Calculated properties

Compound & Symmetry & System & Functional & Ionization energy [eV] \\
\hline
MoO$_{2}$ & Fm$\bar{3}$m, cubic & (3 1 1)-oriented surface, t$_{film}$ = 8.9 Å & HISS & 6.07 \\